Calculated properties

Task: estimate the DFT-HSE06 result for an oxygen divacancy in monoclinic HfO2 (energetically preferred configuration in each charge state) (remark: the pair may not be bound; its two charges lie on unlike sites or axes; not checked against measurements).
Answer: triple donor level (+3/+2) above Ev 3.46 eV, d(ET − EV)/dp, +3/+2 level -4 meV/GPa and pressure coefficient of EC − ε(+3/+2) 4 meV/GPa

Q: What does r²SCAN with HSE06 band edges give for substitutional Cr on the Si site in 4H-SiC (Wyckoff 2b site, 4-fold coordinated by C, mean neighbour distance 1.89 Å) (remark: less sure for a partly filled d or f shell; the host's gap may be too narrow; this method missed its lab check)?
A: The donor level (+1/0) above Ev is 0.49 eV, the donor level (+1/0) below Ec is 2.64 eV, the acceptor level (0/−1) above Ev is 2.67 eV and the acceptor level (0/−1) below Ec is 0.47 eV.
Measurements on SiC (4H, P63mc) find a defect level below the conduction band of 0.18 eV (for Cr, donor), a defect level below the conduction band of 0.15 eV (for Cr, donor), a defect level below the conduction band of 0.74 eV (for Cr, acceptor, Cr3 centre, DLTS and radiotracer) and a defect level below the conduction band of 0.74 eV (for Cr, acceptor).

Task: estimate the DD-RSH-CAM result for substitutional Fe on the Si site in alpha-Si3N4 (P31c) (Wyckoff position 6c, coordinated by 4 N at an average distance of 1.74 Å) (remark: less sure for a partly filled d or f shell; this method missed its lab check).
Answer: acceptor level (0/−1) above Ev 1.35 eV, acceptor level (0/−1) below Ec 5.90 eV, double acceptor level (−1/−2) above Ev 4.96 eV and double acceptor level (−1/−2) below Ec 2.29 eV